DFT results

Q: What does HSE06 hybrid DFT give for the (110) surface of Al2PAs (I-42d) (5.9 Å film)?
A: The calculated band gap is 0.99 eV.

Q: What does HSEsol give for a (001)-oriented MoO₆V₂ surface (P4₂/mnm, #136) (slab thickness = 12.3 Å)?
A: The calculated band gap is 0.00 eV.

Q: What does HSE12s give for In2Te (Cmcm)?
A: The calculated band gap is 0.00 eV.

Q: What does DD-r²SCANH give for As₂STe₂ (C2/m, #12)?
A: The calculated band gap is 0.72 eV.

Q: What does HSE06 hybrid DFT give for Sr2B4SnPbS12 (P-1)?
A: The calculated band gap is 1.20 eV.

Q: What does HSEsol give for a (112̄0)-oriented CaHg₂ surface (P6/mmm, #191) (slab thickness = 4.9 Å)?
A: The calculated band gap is 0.00 eV.

Task: estimate the r2SCAN meta-GGA result for Ag₂Cu₂Pt₃ (C2/m, #12).
Answer: calculated band gap 0.00 eV

Q: What does r²SCAN+rVV10 give for As₂K₃Na₂Rb (P3m1, #156)?
A: The calculated band gap is 0.58 eV.

Q: What does DFT (PBEsol) give for a (110)-oriented Ba₂GaSn₆ surface (Fm3̄m, #225) (slab thickness = 10.8 Å)?
A: The calculated band gap is 0.00 eV.

Task: estimate the r²SCAN+D3(BJ) result for the (110) surface of Cs2RuCl6 (Fm-3m) (10.7 Å film).
Answer: calculated band gap 0.17 eV

Task: estimate the HSE06 hybrid DFT result for a (110)-oriented Co₂MgNb surface (Fm3̄m, #225) (slab thickness = 6.3 Å).
Answer: calculated band gap 0.00 eV

Q: What does HSE06 hybrid DFT give for a (010) film of AlGa₂Mg₃ (thickness ≈ 7 Å, indexed as {001} in the underlying tetragonal cell, Ag substituted for the outermost Mg)?
A: The calculated band gap is 0.00 eV.

Task: estimate the HSE06+D3(BJ) result for S₃Se₂TeTi₃ (P1, #1).
Answer: calculated band gap 0.00 eV

Q: What does HSE03 give for Cu₂SmSn₂ (P4/nmm, #129)?
A: The calculated band gap is 0.00 eV.

Q: What does r2SCAN meta-GGA give for HgS₂Se₂Te₄Zn₇ (P1, #1)?
A: The calculated band gap is 1.04 eV.

Q: What does DFT (PBEsol) give for a (110)-oriented Al₂LaSc surface (P4/mmm, #123) (slab thickness = 10.0 Å)?
A: The calculated band gap is 0.00 eV.